Calculated properties

Calculations on a neutral At vacancy in TlAt in Fm-3m (32-atom cell) with HSE06 yield a calculated occupied-unoccupied gap of 0.000 eV. With r²SCAN, we obtain for the point defect Ga(Sb)^0 (next to 3 Al and 1 Ga) in GaAl3As2Sb2 in R3m (32-site supercell) a calculated occupied-unoccupied gap of 0.000 eV. With LDA, we obtain for C substituting for N (site 5 of 6) in ScIn4GaN6 in Cm (1 in 18) a calculated occupied-unoccupied gap of 0.160 eV. With LDA, we obtain for the point defect P(O) (site 4 of 4) in KSO4 in P-1 (on 1 of 16 sublattice sites) a calculated occupied-unoccupied gap of 0.786 eV. With r2SCAN+D3(BJ)-ATM, we obtain for RbGaBiH in P3m1 a calculated occupied-unoccupied gap of 0.133 eV. Calculations on the point defect S(Te) (site 5 of 6) in a sheet of Bi2SbGaTe6 (on 1 of 12 sublattice sites) with optPBE-vdW yield a calculated occupied-unoccupied gap of 0.390 eV. Calculations on Au substituting for Te (3-fold site) in β-As2Te3 in R-3m (1 in 21) with HSE06 yield a calculated occupied-unoccupied gap of 0.000 eV. With r2SCANh, we obtain for Sb substituting for Se (site 4 of 4) in Mg3Pb4S3Se4 in Cm (1 in 12) a calculated occupied-unoccupied gap of 0.000 eV. Calculations on the point defect Sn(Sb) (site 4 of 4) in Ga5Al2Sb7 in I-4m2 (doped with 14.3% tin) with HSE06 yield a calculated occupied-unoccupied gap of 0.000 eV. Calculations on a neutral As vacancy (site 7 of 8) in Ga3AlAs4 in R3m (48-atom cell) with HSE06 yield a calculated occupied-unoccupied gap of 0.000 eV. With PBEsol+D3(BJ), we obtain for the point defect As(P)^0 (site 3 of 4) in Ga6P4AsSb in P3m1 (36-site supercell) a calculated occupied-unoccupied gap of 0.000 eV. With LDA, we obtain for ordered Sn0.3Ge0.4Si0.3 in Imm2 a calculated occupied-unoccupied gap of 0.000 eV. With r²SCAN, we obtain for Re substituting for Al (4-fold site) in theta-Al2O3 in C2/m (4.17% Re) a calculated occupied-unoccupied gap of 1.794 eV. With DD-RSH-CAM, we obtain for the point defect v(Br)^0 in KNaTeBr6 in P312 (27-site supercell) a calculated occupied-unoccupied gap of 3.062 eV, a net magnetic moment of the simulation cell (spin only) of 1 μB and a largest local magnetic moment (spin contribution) of 0.519 μB. Calculations on the point defect Se(N) in zinc carbodiimide in C2 (on 1 of 16 sublattice sites) with PBEsol yield a calculated occupied-unoccupied gap of 0.675 eV. Calculations on the point defect Sb(S) (site 3 of 3) in In7GaSe5S3 in P3m1 (on 1 of 12 sublattice sites) with r2SCAN50 yield a calculated occupied-unoccupied gap of 1.970 eV, a net magnetic moment of the simulation cell (spin only) of 1 μB and a largest local magnetic moment (spin contribution) of 0.314 μB. With DD-r2SCANH, we obtain for the point defect Zn(Ga) in GaAl2BN4 in I-4 (on 1 of 5 sublattice sites) a calculated occupied-unoccupied gap of 0.000 eV, a net magnetic moment of the simulation cell (spin only) of 1 μB and a largest local magnetic moment (spin contribution) of 0.133 μB. Calculations on the point defect P(Se) (next to 2 Ag, 3 Ca and 1 Y) in Ca2YAgSe4 in P2/m (on 1 of 16 sublattice sites) with DD-PBE0 yield a calculated occupied-unoccupied gap of 0.000 eV. With HISS, we obtain for the point defect v(Cl)^0 (site 2 of 3) in HMnCl3 in P-1 (30-site supercell) (remark: not the ground state) a calculated occupied-unoccupied gap of 2.213 eV, a net magnetic moment of the simulation cell (spin only) of 29 μB and a largest local magnetic moment (spin contribution) of 4.613 μB. With PBE0, we obtain for the point defect F(S) in WMoSSe3 in R3m (on 1 of 4 sublattice sites) (remark: doubtful: the step to a band edge, which was taken from another method's bands, may not hold here) a calculated occupied-unoccupied gap of 0.000 eV. With DD-RSH-CAM, we obtain for the point defect W(Ta) in barium metatantalate in C2/m (on 1 of 12 sublattice sites) a calculated occupied-unoccupied gap of 3.888 eV, a net magnetic moment of the simulation cell (spin only) of 1 μB and a largest local magnetic moment (spin contribution) of 0.817 μB. Calculations on the point defect Ge(In) (site 1 of 4) in In4Ga3Sb7 in Cm (on 1 of 12 sublattice sites) with HSE06 yield a calculated occupied-unoccupied gap of 0.000 eV. With LDA, we obtain for the point defect Ag(Mg) (site 3 of 3) in Mg6ZnO7 in I4/mmm (doped with 8.33% silver) a calculated occupied-unoccupied gap of 0.000 eV. Calculations on In6Ga6PN9As2 in P3m1 (dopants far apart) with PBEsol+D3 yield a calculated occupied-unoccupied gap of 0.000 eV.